Calculated properties

Calculations on an O atom (in Cl3H2HfO3Si; bonded to Si and Hf) of the adsorbed product of the step Si-O-H* + HfCl4 → Si-O-HfCl3* + HCl (earlier: SiCl4 binds at O-H and loses Cl as HCl, then H2O replaces the grafted group's Cl with OH, releasing HCl (three times)) on low-cristobalite SiO2 (101) facet terminated by single silanols at 4.9/nm² (coverage 0.61 × 10¹⁴ cm⁻²) with r2SCAN on r2SCAN+rVV10 geometries (remark: the product may have lower forms) yield a Bader atomic charge q(O) in the electronic ground state of -1.41 e, a Bader atomic charge q(O) in the core-hole final state, hole charge counted of -0.81 e and a screening electrons gained by the adsorbate with the core hole (Bader count, which overstates charge transfer) of 0.10.